Simulation summary

Pb3 Sb1 Zr5 [No. 193], Al substituting for Pb, 1 in 12
functional: PBEsol
energy of substitution: 0.05 eV

La2CrO6 [C2/c], S substituting for O (site 3 of 3), 1 in 24
functional: r2SCAN+rVV10
energy of substitution: 3.53 eV

O8 V2 Zn3 [No. 64], Ag substituting for vanadium, 1 in 4
functional: r2SCAN+D3(BJ)
energy of substitution: 12.64 eV

Rh2CuAl [P4/mmm], Ga substituting for Al, 1 in 8
functional: r2SCAN
energy of substitution: 0.71 eV